Calculated properties

| Compound | Space group | System | Functional | Remark | VBM depth below vacuum [eV] | experimental value |
|---|---|---|---|---|---|---|
| LaBiAl2O6 | I-42m | (100) surface, 10.7 Å film | PBEsol | - | 6.16 | - |
| Al2SSe | - | sheet | PBE+D3(BJ) | doubtful | 6.08 | - |
| shcherbinaite (V2O5) | - | (010) surface plane, 5.8 Å slab | LDA | - | 6.61 | - |
| MoS2 | - | 2D slab | HSE06 | - | 6.30 | - |
| trigonal SnSSe | P3m1 | 2D slab, 3-layer stack | PBE+D3(BJ) | doubtful | 5.90 | - |
| 2H-SiC (10-10) | P6_3mc | H-terminated 8.0 Å slab | optB88-vdW | - | 5.09 | - |
| Y3BiO4Cl4 | - | sheet | PBEsol | doubtful | 6.44 | - |
| gamma-GaSe | - | 2D slab, 2-layer stack | HSE06@PBE | - | 5.88 | GaSe (phase not stated): ionisation energy = 5.4 eV |
| rhombohedral GeBi2Te4 | R-3m | 2D slab, 2-layer stack | LAK | - | 4.96 | - |
| phenacite-type Ge3N4 (0001) | - | 7.8 Å slab | PBE | - | 5.94 | - |
| monoclinic GeSiO4 (001) | P2_1 | 14.3 Å slab | PBE | - | 8.09 | - |
| chalcopyrite ZnSiP2 (110) | I-42d | 17.2 Å slab | PBE | - | 5.53 | - |
| tetragonal LiInO2 (110) | - | 9.2 Å slab | r²SCAN | - | 5.64 | - |
| rhombohedral B2NP (11-20) | R3m | 8.7 Å slab | PBE | - | 4.62 | - |
| rhombohedral RbLaO2 (11-20) | R-3m | 5.6 Å slab | HSE06@PBE | - | 3.85 | - |
| rhombohedral Sn4GeSeTe4 (11-20) | R3m | 4.3 Å slab | r²SCAN | - | 4.91 | - |
| GaAl2Sb3 | P3m1 | (11-20) surface, 6.5 Å film | HSE06 | - | 5.15 | - |
| Si3N4 | - | (0001) thin film, ca. 7 Å thick, outermost nitrogen exchanged for antimony | LDA | - | 5.50 | - |
| trigonal Cd2AsCl (11-20) | P3m1 | 6.7 Å slab | PBE | - | 5.26 | - |
| monoclinic AlTaO4 (110) | C2/m | 10.9 Å slab | PBE | - | 6.97 | - |
| hexagonal In2TeSe | P6_3mc | 2D slab, 2-layer stack | r²SCAN+D3(BJ) | doubtful | 5.33 | - |
| trigonal WSSe | P-3m1 | 2D slab, 3-layer stack | LDA | doubtful | 5.39 | - |
| pyrite-type RuTe2 (001) | - | 6.4 Å slab | PBEsol | - | 4.80 | - |
| In3GaS4 | - | 2D slab | PBEsol | doubtful | 6.24 | - |
| β-NaFeO2-type ZnGeN2 (010) | - | 9.6 Å slab | HSE06@PBE | - | 6.97 | - |
| CdZnTe2 | P3m1 | (11-20) surface, 8.8 Å film | WC | - | 5.39 | - |
| delafossite AgInO2 | R-3m | (11-20) surface, 9.8 Å film | r²SCAN | - | 5.21 | - |
| monoclinic Hf2TiS6 | C2/m | 2D slab, 1 ML | WC | - | 6.11 | - |
| hexagonal InS | P-6m2 | 2D slab, 3-layer stack | r²SCAN+D3(BJ) | - | 6.22 | - |
| quartz (SiO2) | P3_221 | (0001) surface plane, 10.9 Å slab | PW91 | - | 8.16 | SiO2 (amorphous): ionisation energy = 9.4 eV |
| chalcopyrite CuGaSe2 (110) | - | 5.9 Å slab | PBE+D3(BJ) | - | 5.27 | - |
| zinc-blende CdTe (110) | - | 9.3 Å slab | PBE | - | 5.31 | ionisation energy = 5.78 eV ((110) face, photothreshold) |